DFT results

[r²SCAN] Sc6Pd7Al16 [Fm-3m]: shear modulus = 68 GPa, tensile modulus = 171 GPa
[r²SCAN] CuPt5 [Cmmm, no. 65]: shear modulus = 79 GPa, tensile modulus = 215 GPa
[r²SCAN] Pt4Ni7Te [I4/mmm, no. 139]: shear modulus = 45 GPa, tensile modulus = 114 GPa
[r²SCAN] CrFe2Pt4 [C2/m]: shear modulus = 95 GPa, tensile modulus = 248 GPa
[r²SCAN] Mo2Ba3O6N2 [R-3m, no. 166]: shear modulus = 31 GPa, tensile modulus = 83 GPa
[r²SCAN] CeTe2O6 [P21/c]: shear modulus = 21 GPa, tensile modulus = 53 GPa
[r²SCAN] Co2Fe3As4 [Cm, no. 8]: shear modulus = 34 GPa, tensile modulus = 90 GPa
[r²SCAN] MnKS2 [I-4m2, no. 119]: shear modulus = 18 GPa, tensile modulus = 46 GPa
[r²SCAN] CdZn3Te4 [I-42m]: shear modulus = 22 GPa, tensile modulus = 56 GPa
[r²SCAN] Cd2Si3Se8 [P-4, no. 81]: shear modulus = 16 GPa, tensile modulus = 40 GPa
[r2SCAN+rVV10] CuTe [P4/nmm, no. 129]: shear modulus = 15 GPa, tensile modulus = 39 GPa
[r2SCAN+U] CaTi2O4 [Cmcm]: shear modulus = 98 GPa, tensile modulus = 247 GPa